DFT results

Q: What does dielectric-dependent range-separated hybrid r2SCAN give for substitutional C on the Se site in a freestanding pentagonal PdSe2 monolayer?
A: The most stable charge with Fermi level in mid gap is 0.00 e, the highest stable charge is 0.00 e and the lowest stable charge is -1 e.

Task: estimate the rev-vdW-DF2 result for CCHCHCCCHO(a) → CCHCHCCCO(a) + H(a) on the Ir(211) facet (remark: this method missed its lab check).
Answer: activation barrier from the adsorbed reactant 0.78 eV

Q: What does HSE06 ΔSCF give for an N atom (bonded to 1 Si at 1.94 Å and 3 Ga at 1.97 to 2.13 Å; 1.9 Å from the defect's centre; 0.6 Å into the Al0.25Ga0.75N from the interface at the N face (000-1) of Al0.25Ga0.75N) at a Si dangling bond (backed by three N) (charge +1; 0.6 Å into the amorphous Si3N4 from the interface at the N face (000-1) of Al0.25Ga0.75N) in a stack of Si3N4/Al0.25Ga0.75N structure with polar interfaces (remark: atoms' shifts narrowly missed their lab check; one small model of the interface)?
A: The core-level N 1s binding-energy shift (relative to the same atom without the defect) is 1.82 eV.

Q: What does PBEsol at r2SCAN's lattice give for the O self-interstitial complexed with Ga incorporated on the In sublattice (O_i–Ga_In) in bixbyite In2O3 (Ia-3) (charge 0, C1 symmetry, local vibrational mode: the only one, mainly a stretch of O-O) (remark: its lab check passed, but had no case like this)?
A: The harmonic wavenumber is 906 cm-1.

Task: estimate the B3LYP-D4/C-PCM result for Si-O bond breaking by OH⁻(aq) in SiO2 modeled as a Si(OH)3-OSi(OH)3 cluster (1 further explicit water, etchant at 1 mol/L, associative path) (remark: this method missed its lab check; with so few waters the separated reactants lie too high, so the etchant seems too reactive).
Answer: Gibbs energy rise at 25 °C (between the two points that set ωB97M-V's barrier) 68.0 kJ/mol

Task: estimate the r2SCAN ΔSCF on HSE06 geometries result for an N atom (bonded to 3 Si at 1.78 to 1.84 Å; 2.4 Å from the defect's centre; 2.5 Å into the amorphous Si3N4 from the interface) at an N vacancy (charge -1; 3.3 Å into the amorphous Si3N4 from the interface) in a stack of Si3N4 layer on the (001) surface of silicon (remark: atoms' shifts narrowly missed their lab check; one small model of the interface).
Answer: core-level N 1s binding-energy shift (relative to the same atom without the defect) -1.85 eV

Task: estimate the optB88-vdW on rev-vdW-DF2 geometries result for an ordered monolayer of the thiol C12H23F3S (R-SH → RS* + ½ H2, R = 12,12,12-trifluorododecyl) on clean Ru(0001) (3.97 molecules per nm², 1 per cell) (remark: this kind of calculation missed its lab check; such changes were mostly too negative; noisy by about 0.05 eV).
Answer: change in work function on coating -0.83 eV

Task: estimate the ωB97M-V/C-PCM//B3LYP-D4 result for the HF + Ge(OH)(GeH3)3 reaction yielding GeH4 + GeF(OH)(GeH3)2 in water (undissociated molecules at 1 mol/L in pure water, no explicit solvent) (remark: checked against only a few measurements).
Answer: Gibbs energy of reaction at 25 °C -42.4 kJ/mol

Q: What does HSE06-D3(BJ)//r2SCAN+rVV10 give for the reaction O-H* + Hf(NMe2)4 → O-Hf(NMe2)3* + HNMe2 (Hf(NMe2)4 = tetrakis(dimethylamido)hafnium) at a full inhibitor layer of butanethiol (bound by BuSH + OH* → C4H9S* + H2O; 3.3 per nm²), less one molecule per cell, on a-HfO2 with a surface OH coverage of 6.7 per nm² (1.19 nm² cell) (remark: not checked against measurements; one patch of a glass that a learned potential made)?
A: The reaction energy (from the separated reactants to the adsorbed products) is -1.93 eV.

Task: estimate the DD-PBE0 on HSE06 geometries result for N on Si's site next to interstitial O in diamond cubic Si (Fd-3m) (charge 0, spin 1/2, about C1 symmetry, nucleus: Si with 3 Si at 2.32 to 2.33 Å, with the most spin) (remark: the isotropic part lacks core polarization).
Answer: isotropic ²⁹Si hyperfine coupling a -204 MHz and axial ²⁹Si hyperfine coupling b (A∥ = a + 2b) -58.2 MHz

Task: estimate the rev-vdW-DF2 result for AlCp adsorbed on Al-terminated γ-TiAl(110).
Answer: shortest bond from adsorbate Al to surface Ti 2.59 Å, shortest bond from adsorbate Al to surface Al 2.89 Å, longest Al-C bond length within the adsorbate 2.30 Å and longest C-C bond length within the adsorbate 1.43 Å

Task: estimate the HSE06 on r2SCAN geometries result for an In atom (bonded to 6 O at 2.12 to 2.28 Å) in amorphous In-Ga-Zn-O (In:Ga:Zn = 3:2:1) (defect-free, quenched sample 2) (remark: such values missed their lab check, which had only other elements; a learned potential made the glass; the sign means little, as η is near 1).
Answer: quadrupole coupling C_Q of ¹¹⁵In 149 MHz

Task: estimate the B2GP-PLYP-D3(BJ)//ωB97X-D3(BJ) result for the gas-phase dissociative ionization e⁻ + MoOCl(NEt2) → MoOCl⁺ + NEt2 + 2 e⁻ (remark: not checked against measurements; a ground state's spin is unsure).
Answer: thermochemical threshold energy at 0 K 11.74 eV

Q: What does rev-vdW-DF2//r2SCAN+rVV10 give for dichlorobis(cyclopentadienyl)hafnium adsorbed on a full inhibitor layer of acetic acid (bound by AcOH → C2H3O2* + ½ H2; 7.4 per nm²) on clean W(110) (1.48 nm² cell) (remark: not checked against measurements)?
A: The molecular adsorption energy (negative if bound) is -0.46 eV.

Task: estimate the HSE06 on r2SCAN geometries result for an O atom (bonded to 1 In and 2 Ga; 3.04 Å from the defect) at interstitial H (charge -1; as H on metal; nearest metals In at 1.8 Å, Zn at 2.2 Å, Zn at 2.9 Å, Zn at 2.9 Å and Ga at 3.1 Å) in amorphous In-Ga-Zn oxide (In:Ga:Zn = 1:3:2) (remark: such values missed their lab check; a learned potential made the glass; usually not the lowest form at this charge; includes a lasting rearrangement of the glass).
Answer: quadrupole coupling C_Q of ¹⁷O 4.78 MHz

Q: What does rev-vdW-DF2//r2SCAN+rVV10 give for SiF2 adsorbed on single-layer MoS2 without a substrate (coverage 0.72 per nm², intact) (remark: not checked against measurements)?
A: The adsorption energy (negative if bound) is -0.30 eV.